## Ba2VS4 in I4/mmm, (001) surface, 15.6 Å film
r2SCAN meta-GGA results
surface energy γ: 0.34 J m⁻²

## Sc₅Rh₆Ga intermetallic in No. 71, (001) facet, 13.3-Å-thick slab
GAM results
remark: doubtful: it includes the strain energy of another functional's geometry
surface energy γ: 1.83 J m⁻²

## Sc2Ni6Si in C2/m, (110) surface, 8.6 Å film
BEEF-vdW results
remark: doubtful: it includes the strain energy of another functional's geometry
surface energy γ: 2.00 J m⁻²

## iron germanide Fe₂Ge in No. 139, (001) facet, 11.6-Å-thick slab
HISS results
remark: doubtful: it includes the strain energy of another functional's geometry
surface energy γ: 1.84 J m⁻²